Simulation summary

the reaction H2* → 2 H* on Mo(110) precovered with 1.7 (CH3)3CN per nm², 1.75 nm² cell by harmonic transition-state theory on optB88-vdW//rev-vdW-DF2 (remark: the same calculation in rev-vdW-DF2 missed its lab check on clean surfaces' barriers) -> log10 of the reverse rate coefficient in s⁻¹ per surface site at 300 °C, for unit coverages of the reacting species 4.0, log10 γ (reaction probability per gas-phase collision with the surface, no blocking by the layer, 300 °C) 0.0
decomposition of CH3CH2CH3* into CH3CHCH3* and H* over the Mo/Si-terminated (110) facet of MoSi2 in its tetragonal phase by harmonic transition-state theory on RPBE//rev-vdW-DF2 -> log10 of the reverse rate coefficient in s⁻¹ per surface site at 300 °C, for unit coverages of the reacting species 8.2, log10 of the fraction of gas-phase collisions with the surface that lead to reaction at 300 °C -14.9
the reaction Zn(Me-amd)(C2H5)* → Zn(C2H5)* + Me-amd* on Ru(0001), Me-amd: N,N'-dimethylacetamidinate by harmonic transition-state theory on r2SCAN+rVV10//rev-vdW-DF2 (remark: the same calculation in rev-vdW-DF2 missed its lab check on barriers; no saddle, as the path falls straight to the products; a reactant or product has no intact minimum) -> log10 of the reverse rate coefficient in s⁻¹ per surface site at 300 °C, for unit coverages of the reacting species 9.2